Simulation summary

DFT-r2SCAN gives monoclinic ZrTiNi₂Sn₂ (space group Pm) a stiffness coefficient c11 of 235 GPa, a stiffness coefficient c12 of 89.8 GPa, a stiffness coefficient c13 of 76.0 GPa, a stiffness coefficient c22 of 236 GPa, a stiffness coefficient c23 of 75.2 GPa and a stiffness coefficient c33 of 250 GPa.
DFT-r2SCAN predicts that tetragonal YFeRuSi₂ (space group I4̄m2) has a Fe–Si nearest-neighbor distance of 2.38 angstrom, a Ru–Si nearest-neighbor distance of 2.38 angstrom and an Y–Si nearest-neighbor distance of 3.06 angstrom.
r2SCAN+rVV10 gives monoclinic Y₂OBr₃ (space group C2/m) a m_h* (DOS) of 12 m₀ and an effective valence band density of states (300 K) of 1.1e+21 cm^-3.
DFT-HSE06 gives monoclinic RbAcSnS₃ (space group P2₁/m) a theoretical lowest direct bandgap of 1.80 eV, a bandgap calculated with spin–orbit coupling (SOC) of 1.66 eV and a theoretical spin-orbit-corrected direct band-gap energy of 1.78 eV.
r2SCAN+rVV10 predicts that RbCH4 (space group Pnma) has an ε″ (interband, 0.5 eV) of 0.01, an ε″ (interband, 0.75 eV) of 2.8, an ε″ (interband, 1 eV) of 11, an ε″ (interband, 1.25 eV) of 2.8, an ε″ (interband, 1.5 eV) of 1.2 and an ε″ (interband, 2 eV) of 0.19.
DFT-r2SCAN predicts that Cr4As3 (space group Cm) has a PDOS(E_F) of chromium 3d orbitals per eV per atom of Cr of 0.46, a PDOS(E_F) of arsenic 4s orbitals per eV per atom of As of 0.020 and a PDOS(E_F) of arsenic 4p orbitals per eV per atom of As of 0.17.
DFT-r2SCAN gives tetragonal Hf₅Rh₄Pd (space group P4/mmm) a 450 nm reflectance of 27 %, a 550 nm reflectance of 43 %, a 633 nm reflectance of 65 % and a 650 nm reflectance of 66 %.
DFT-r2SCAN predicts that cubic Ir₂CoGa (space group Fm3̄m) has an Ir–Co nearest-neighbor distance of 2.59 angstrom and an Ir–Ga nearest-neighbor distance of 2.59 angstrom.
r2SCAN+rVV10 gives Pb3GeBr8 (space group R-3m) an average Pb Bader charge of 1.17 e, an average Ge Bader charge of 1.02 e and an average Br Bader charge of -0.57 e.
DFT-r2SCAN gives B11 TiAg (space group P4/nmm) a g(E_F) of 0.33 per eV per atom.
DFT-r2SCAN gives Sc3AuC (space group Pm-3m) a ΔH_f of -0.72 eV atom⁻¹.
DFT-r2SCAN gives CrMnAlB2 (space group Amm2) a stiffness coefficient c11 of 368 GPa, a stiffness coefficient c12 of 70.1 GPa, a stiffness coefficient c13 of 87.4 GPa, a stiffness coefficient c22 of 421 GPa, a stiffness coefficient c23 of 68.6 GPa and a stiffness coefficient c33 of 339 GPa.
r2SCAN with spin–orbit coupling predicts that orthorhombic MgTeO₄ (space group Pnc2) has a valence-band spin splitting of 0.00 meV and a conduction-band spin splitting of 0.00 meV.
DFT-r2SCAN gives orthorhombic PdCm₂O₄ (space group Cmce) an atomic volume of 14.2 Å3/atom.
DFT-r2SCAN predicts that tetragonal Hf₃Rh₂Pd (space group P4/mmm) has an average Hf Bader charge of 1.60 e, an average Rh Bader charge of -1.66 e and an average Pd Bader charge of -1.50 e.
r2SCAN+U+rVV10 predicts that monoclinic TlBiCuCl₆ (space group C2) has an energy above the convex hull of 54 meV atom⁻¹, a ρ of 4.35 g/cm^3 and a formation energy per atom including spin-orbit coupling of -0.919 eV atom⁻¹.